DFT results

Cd6Te5Se (#8) (+0.75% biaxial strain parallel to (010)) was studied in bond-order (force field), where its energy relative to the unstrained cell equals 0.747 meV/atom and its mean in-plane stress, positive in tension equals 0.490 GPa.
Within MACE-MPA-0 (machine-learned potential), Sc2ZnGeN4 (I-4) (+2.4% biaxial strain in the (110) plane) is found to have an energy relative to the unstrained cell of 9.279 meV/atom and a mean in-plane stress, positive in tension of 4.819 GPa.
Within PET-OMAD-S (machine-learned potential), TaMoAs2 (#44) (+2% biaxial strain parallel to (100)) is found to have an energy relative to the unstrained cell of 9.632 meV/atom and a mean in-plane stress, positive in tension of 4.567 GPa.
Within PBEsol+U, Cu3N (Pm-3m) (+2.25% biaxial strain in the (001) plane, other dimensions held) is found to have an energy relative to the unstrained cell of 12.17 meV/atom and a mean in-plane stress, positive in tension of 6.311 GPa.
Al4PAsSb2 (#160) (+1.2% shear deformation between [1-100] and [11-20]) was studied in r²SCAN, where its energy relative to the unstrained cell equals 0.475 meV/atom and its shear stress equals 0.499 GPa.
Within AM05, Sr3InO (#221) (-2% biaxial strain parallel to (001)) (remark: doubtful) is found to have an energy relative to the unstrained cell of 3.221 meV/atom.
zinc-blende indium monoantimonide (#216) (under biaxial strain of +4.5% in the (111) plane, other dimensions fixed) was studied in PET-OMat-S (machine-learned potential), where its energy relative to the unstrained cell equals 35.62 meV/atom and its mean in-plane stress, positive in tension equals 3.179 GPa.
TaVIr2O8 (#71) (-1% biaxial strain parallel to (001)) was studied in PET-OMat-S (machine-learned potential), where its energy relative to the unstrained cell equals 4.113 meV/atom and its mean in-plane stress, positive in tension equals -5.941 GPa.